DFT results

monoclinic SiCO4 in P2, no. 3, (001) biaxial strain, ε = +3% / PBEsol / lowest q = 0 optical phonon frequency ν_opt (minus sign if imaginary): 89.67 cm⁻¹
orthorhombic AgNi3 in Cmmm, no. 65 / PBEsol / lowest q = 0 optical phonon frequency ν_opt (minus sign if imaginary): 82.34 cm⁻¹